Simulation summary

- rhombohedral Co4P4SeS3 in R3: LDA directional harmonic mean hole mass ⟨1/mh*⟩⁻¹ 0.487 m₀
- CaNbOsGa in F-43m: PBEsol (remark: doubtful) directional harmonic mean hole mass ⟨1/mh*⟩⁻¹ 0.861 m₀
- BeZn3S4 in P-4m2: LDA directional harmonic mean hole mass ⟨1/mh*⟩⁻¹ 0.403 m₀
- monoclinic BeMg3Te3S in Cm: r²SCAN directional harmonic mean hole mass ⟨1/mh*⟩⁻¹ 0.455 m₀, highest Gamma-point phonon wavenumber of the calculated cell 437.5 1/cm, energy relative to the composition-weighted average of BeMg3Te4 and BeMg3S4 in their Cm forms 2.075 meV atom⁻¹
- Tl2SrPb2Se4 in C2/m: r2SCAN+rVV10 directional harmonic mean hole mass ⟨1/mh*⟩⁻¹ 0.505 m₀
- tetragonal RbMgH2F in P4/mmm: r2SCAN-L directional harmonic mean hole mass ⟨1/mh*⟩⁻¹ 0.706 m₀
- La3O4Br in P4/mmm: PBEsol (remark: doubtful) directional harmonic mean hole mass ⟨1/mh*⟩⁻¹ 1.979 m₀
- trigonal Mg2SeI2 in P-3m1: rev-vdW-DF2 directional harmonic mean hole mass ⟨1/mh*⟩⁻¹ 0.506 m₀, polycrystalline shear modulus in the Voigt-Reuss-Hill approximation 15.01 GPa, Young's modulus E in the Hill approximation 37.63 GPa, C11 69.95 GPa, C12 18.73 GPa
- orthorhombic ZnCd3SSe2Te in Amm2: r²SCAN directional harmonic mean hole mass ⟨1/mh*⟩⁻¹ 0.226 m₀, highest Gamma-point phonon wavenumber of the calculated cell 243.0 1/cm, energy relative to the composition-weighted average of Cd4SSe2Te and Zn4SSe2Te in their Amm2 forms 45.16 meV atom⁻¹
- tetragonal Na2LiGaI4 in I4/mmm: PBEsol directional harmonic mean hole mass ⟨1/mh*⟩⁻¹ 0.268 m₀, polycrystalline shear modulus in the Voigt-Reuss-Hill approximation 10.16 GPa, Young's modulus E in the Hill approximation 25.90 GPa, C11 42.29 GPa, C12 6.04 GPa, C13 8.10 GPa
- tetragonal NaTl2NbSe4 in I-42m: r²SCAN (remark: doubtful) directional harmonic mean hole mass ⟨1/mh*⟩⁻¹ 0.888 m₀
- Zn4S3Te in P3m1: HLE16 directional harmonic mean hole mass ⟨1/mh*⟩⁻¹ 0.423 m₀
- orthorhombic Cs3BrCl2 in Cmcm: r²SCAN directional harmonic mean hole mass ⟨1/mh*⟩⁻¹ 2.371 m₀, highest Gamma-point phonon wavenumber of the calculated cell 126.2 1/cm, energy relative to the composition-weighted average of CsCl and CsBr in their P63/mmc forms 3.282 meV atom⁻¹
- trigonal ordered RbSe0.75S0.25 in P3m1: PBEsol directional harmonic mean hole mass ⟨1/mh*⟩⁻¹ 0.924 m₀, polycrystalline shear modulus in the Voigt-Reuss-Hill approximation 8.15 GPa, Young's modulus E in the Hill approximation 20.53 GPa, C11 32.98 GPa, C12 17.19 GPa
- tetragonal GaAl2P2Sb in I-4m2: mTASK (remark: doubtful) directional harmonic mean hole mass ⟨1/mh*⟩⁻¹ 0.277 m₀
- trigonal InGa4AlP6 in P3m1: LDA directional harmonic mean hole mass ⟨1/mh*⟩⁻¹ 0.314 m₀